Simulation summary

## tetragonal Rh<sub>2</sub>MnZr (P4/mmm)
GGA-PBEsol results
electronic density of states near the Fermi level (within about 0.4 eV): 0.555 states/eV per atom
largest atomic spin magnetic moment: 3.478 Bohr magnetons

## triclinic Ta<sub>4</sub>WCrZr<sub>2</sub>C<sub>8</sub> (P-1), +1.5% (001) biaxial strain
HSE results
electronic density of states near the Fermi level (within about 0.4 eV): 0.245 states/eV per atom
spin polarization near the Fermi level: -5.55 %
largest atomic spin magnetic moment: 2.618 Bohr magnetons
E(ε) − E(0): 10.10 meV per atom
average in-plane normal stress (+ tensile, − compressive): 9.453 GPa

## NaCuCoTeSe (P3m1), on the lattice of NaCuMnTeSe
GGA-PBEsol results
electronic density of states near the Fermi level (within about 0.4 eV): 0.873 states/eV per atom
spin polarization near the Fermi level: -54.58 %
largest atomic spin magnetic moment: 2.029 Bohr magnetons

## InGa2Sb3As6 (P3m1)
HSE results
electronic density of states near the Fermi level (within about 0.4 eV): 0.253 states/eV per atom

## trigonal Co<sub>8</sub>CuW<sub>2</sub>Ti (P3m1)
r²SCAN results
electronic density of states near the Fermi level (within about 0.4 eV): 0.995 states/eV per atom
spin polarization near the Fermi level: -37.79 %
largest atomic spin magnetic moment: 1.750 Bohr magnetons

## trigonal Fe<sub>3</sub>Ti<sub>3</sub>CN<sub>5</sub> (P3m1)
r²SCAN results
electronic density of states near the Fermi level (within about 0.4 eV): 0.500 states/eV per atom
spin polarization near the Fermi level: -58.30 %
largest atomic spin magnetic moment: 3.620 Bohr magnetons

## orthorhombic AuAgTa<sub>3</sub> (Fmm2), Fmm2 ordered phase
GGA-PBEsol results
electronic density of states near the Fermi level (within about 0.4 eV): 0.584 states/eV per atom
ΔE vs. I4mm order: -1.542 meV per atom

## rhombohedral PbSnSi<sub>4</sub>CGe<sub>5</sub> (R3)
GGA-PBEsol results
electronic density of states near the Fermi level (within about 0.4 eV): 0.221 states/eV per atom